Simulation summary

| compound | space group | system | functional | remark | substitution energy [eV] |
|---|---|---|---|---|---|
| fcc Al | - | Cd(Al) defect, 1 out of 27 | DFT-PBE | doubtful | 0.5 |
| ordered Ge1.5Si1.5N4 | P-6 | S(N) defect (next to 3 Ge), 1 out of 16 | DFT-PBEsol | doubtful | 3.5 |
| ordered Si0.5Ge0.375Sn0.125 | P3m1 | P(Sn) defect, 1 out of 4 | DFT (LDA) | doubtful: it includes the strain energy of another functional's geometry | 0.0 |
| Mg3Sb2 | P-3m1 | Ga substituting for Mg (7-fold site), 1 in 27 | DFT-PBEsol | doubtful | 0.8 |